Nb$_{3}$C$_{2}$N in Immm, no. 71; PET-OMAD-S (machine-learned potential); mean atomic volume 11 Å³ per atom